DFT results

Within r2SCAN on HSE06 geometries, silicon replacing aluminum complexed with chlorine replacing oxygen in alpha-Al2O3 [R-3c] (charge -1, spin 1/2, about C1 symmetry, nucleus: O with 1 Si at 1.87 Å and 3 Al at 1.88 to 1.95 Å, 1.87 Å from the atom with the most spin) is found to have a ¹⁷O quadrupolar coupling constant CQ of -1.73 MHz and a spin density integrated over the atom's Voronoi cell of 0.046 electrons. Within r2SCAN with half a core hole, an O atom (of a hydroxyl; neighbours Ga at 2.01 Å (which has 5 O), In at 2.18 Å (6 O), In at 2.38 Å (6 O); H at 0.972 Å; 0.97 Å from the defect) at interstitial H (charge +1; as a hydroxyl; nearest metals Ga at 2.5 Å, In at 2.6 Å, In at 2.8 Å, In at 2.8 Å and In at 3.1 Å) in amorphous indium gallium zinc oxide with an atomic ratio of In:Ga:Zn = 2:3:1 (smeared by 1 eV, energy axis anchored to the peak position measured for ZnO) (remark: such values missed their lab check; a learned potential made the glass) is found to have an O K-edge absorption onset at a cross section of 0.25 Mb of 534.14 eV, an O K-edge XAS centroid (528–548 eV) of 540.22 eV, an oxygen K-edge absorption peak energy (1st of 2 peaks) of 537.0 eV and an E_peak (O K-edge XAS, 2nd of 2 peaks) of 541.6 eV. Phosphorus replacing nitrogen complexed with iron replacing gallium in GaN (charge -1, spin 2, about Cs symmetry, nucleus: Fe with 3 N at 1.99 to 2.07 Å and 1 P at 2.25 Å, part of the defect and with the most spin) was studied in HSE06 hybrid DFT (remark: transition-metal guests' couplings missed their lab check; the orbital term is left out, and may be large), where its ⁵⁷Fe hyperfine principal value of smallest magnitude equals -1.06 MHz, its ⁵⁷Fe hyperfine principal value of intermediate magnitude equals -16.6 MHz, its ⁵⁷Fe hyperfine A-tensor principal value (largest in magnitude) equals -18.8 MHz and its core-electron contribution to the iron-57 contact hyperfine constant equals -28.5 MHz. Within r2SCAN+rVV10, an uncharged 180° domain wall in an SnS-type monolayer of Sn2SSe (Sn and S above, Sn and Se below) (starting from a between-rows wall, a two-wall supercell 10 cells long) (remark: not checked against measurements; the wall may be at a saddle, and functionals differ widely) is found to have a domain-wall energy per unit length (negative when stripes are favoured) of 55.93 meV/Å, a wall width (steepest-slope definition, between rows) of 5.1 Å and a max. polar off-centering between DWs divided by the monodomain value of 1.